Ba2Zn3InGa4 in P-4m2
functional: r²SCAN
ε2 at 3 eV excluding the intraband (Drude) term: 16
ε2 at 5 eV excluding the intraband (Drude) term: 5.1

Ca3Au4Zn2 in C2/m
functional: r²SCAN
ε2 at 0.5 eV excluding the intraband (Drude) term: 78
ε2 at 0.75 eV excluding the intraband (Drude) term: 40
ε2 at 1 eV excluding the intraband (Drude) term: 21
ε2 at 1.25 eV excluding the intraband (Drude) term: 15
ε2 at 1.5 eV excluding the intraband (Drude) term: 15
ε2 at 2 eV excluding the intraband (Drude) term: 13